O2 at the Se site of a free-standing CdI2-type (1T) SnSe2 monolayer
functional: rev-vdW-DF2
preferred charge state when the Fermi level lies at the middle of the band gap: 0.00 e

substitutional defect (N2)_S in an unsupported 2H-MoS2 monolayer
functional: hybrid DFT (HSE06)
preferred charge state when the Fermi level lies at the middle of the band gap: 0.00 e
highest accessible stable charge state q: 1 e
lower limit of the stable charge-state range: -1 e

Nb on W's site in free-standing monolayer 2H-WSe2
functional: r²SCAN+rVV10
preferred charge state when the Fermi level lies at the middle of the band gap: -1 e

O-for-N substitution in a suspended h-BN monolayer
functional: r²SCAN+rVV10
preferred charge state when the Fermi level lies at the middle of the band gap: 1 e